Within PET-OMat-S (machine-learned potential), GaSb (uniaxial [001] strain of -1.6%) is found to have a V/N of 29.8 Å³ per atom.